At the transition-state theory on rev-vdW-DF2//r2SCAN+rVV10 (no better than guessing on published processes) level, the initial uptake of tricarbonyl(cycloheptatriene)molybdenum after the inhibitor aniline (100 Pa; a full layer wherever it stays) on bare W(110) versus amorphous Si3N4 with 4.3 NH2 and 4.3 NH per nm² (precursor at 10 Pa) (remark: this method missed its lab check on sticking probabilities; first steps on ideal surfaces, not a film's selectivity; one patch of a glass that a learned potential made; the slab has a lower form; this approach missed its lab check on selectivity; uptake on W(110) may be too high) shows a lg of the substrate-to-substrate uptake rate ratio, W(110) divided by Si$_{3}$N$_{4}$, T = 150 °C of 15.4, a lg of the substrate-to-substrate uptake rate ratio, W(110) divided by Si$_{3}$N$_{4}$, T = 250 °C of 13.5 and a lg of the substrate-to-substrate uptake rate ratio, W(110) divided by Si$_{3}$N$_{4}$, T = 350 °C of 11.4.